{"formula": "Ni2As", "sg": "Fm-3m", "xc": "SOGGA", "bulk modulus B [GPa]": 178}
{"formula": "PdNbTi₂ (110)", "sg": "P4/mmm, no. 123", "case": "9.0 Å thick film", "xc": "r2SCAN+SOC", "D(E) averaged from about 0.2 eV below to about 0.2 eV above EF [states/eV per atom]": 1.264}